Calculated properties

Within r²SCAN+rVV10, YH2Br (R-3m) is found to have an energy above hull of 0.0 meV/atom, a cohesive energy of 3.89 eV/atom and a density of 4.55 g/cm³. Sc2CrGa3 (P63/mmc) was studied in r²SCAN, where its field gradient Vzz (Sc) equals 1.20 ×10²¹ V/m², its field gradient's asymmetry (Sc) equals 0.00, its quadrupole coupling size (Sc) equals 6.39 MHz, its highest NQR line (Sc) equals 1.37 MHz, its field gradient Vzz (Cr) equals 1.15 ×10²¹ V/m² and its field gradient's asymmetry (Cr) equals 0.00. C6H6O3 (P-1) was studied in r²SCAN+rVV10, where its energy above hull equals 260 meV/atom, its cohesive energy equals 4.97 eV/atom and its density equals 1.61 g/cm³. Within r²SCAN, Na2UW2O10 (P-1) is found to have an electrons per atom (filled shells, U 6d) of 1.6, a band centre from the valence band top (filled shells, U 6d) of -3.35 eV, an electrons per atom (filled shells, U 5f) of 2.5, a band centre from the valence band top (filled shells, U 5f) of -1.77 eV, an electrons per atom (filled shells, W 5d) of 3.1 and a band centre from the valence band top (filled shells, W 5d) of -4.03 eV. Zr2At3Br3 (P-62m) was studied in r²SCAN+rVV10, where its energy above hull equals 15 meV/atom, its density equals 5.86 g/cm³ and its formation energy with spin-orbit coupling equals -1.124 eV/atom. Tl2Ti4O9 (C2/m) was studied in r²SCAN, where its electron mass (along b) equals 0.98 m_e. CoPtTe4 (P2/m) was studied in r²SCAN+rVV10, where its elastic constant (C44) equals 47.7 GPa, its elastic constant (C55) equals 23.7 GPa, its elastic constant (C66) equals 24.4 GPa, its elastic constant (C15) equals 0.0 GPa, its elastic constant (C25) equals -10.1 GPa and its elastic constant (C35) equals 9.8 GPa. Within r²SCAN+rVV10, Bi3In3S8 (R-3m) is found to have an electrons per atom (filled shells, Bi 6s) of 2.0, a band centre from the Fermi level (filled shells, Bi 6s) of -11.44 eV, an electrons per atom (filled shells, Bi 6p) of 2.2, an electrons per atom (filled shells, In 5s) of 1.2, a band centre from the Fermi level (filled shells, In 5s) of -6.24 eV and an electrons per atom (filled shells, In 5p) of 1.5.